Nb₂W₂CN₂ in C2, #5, C2 atomic arrangement
functional: DFT-LDA
remark: doubtful: it includes the strain energy of another functional's geometry
heat of formation: -0.8 eV/atom

NaPbCoH₆ in F4̄3m, #216
functional: DFT (PBEsol)
average electron effective mass: 0.57 m₀